Computed values

We ran r2SCAN meta-GGA on Pt2Rh7 [P-31m, #162] and found that its closest Rh–Rh contact distance is 2.65 Å, its closest Pt–Pt contact distance is 2.71 Å and its d_NN(Rh–Pt) is 2.71 Å.
We ran r2SCAN meta-GGA on Pt2Ru3V3 [Pmmm, #47] and found that its d_NN(V–Ru) is 2.60 Å and its d_NN(V–Pt) is 2.68 Å.